crystal & space group & theory & remark & ΔE_mix vs. P3 ZrWN2 and P3 HfWN2 [meV per atom] \\
\hline
HfN6W3Zr2 & #143 & DFT-PBE & doubtful: it includes the strain energy of another functional's geometry & 2.933 \\